With PBE, we obtain for Fe2CoNiB4 (Pm) (2/2 SL) a mean distance from Co to its 7 nearest neighbours of 2.118 Å and a mean distance from Ni to its 7 nearest neighbours of 2.156 Å.